Calculated properties

## CuInRh2 (Fm-3m)
r2SCAN results
occupied Cu d-band center: -2.17 eV